Computed values

Task: estimate the PBE+D3(BJ) result for Bi substituting for Se (next to 2 Ti and 1 Zr) in ZrTiSe4 [P2/m] (under -1.5% of biaxial strain in the (100) plane, 6.25% Bi).
Answer: density of states within about 0.4 eV of the Fermi level 0.430 states/eV per atom

Task: estimate the PBEsol result for Ga substituting for Pt in PtPd2 [P-3m1] (1 in 9).
Answer: lattice constant a 2.747 Å, lattice constant c 6.710 Å, mean distance from the doped site to its 12 nearest neighbours 2.725 Å and change in volume per atom -0.311 %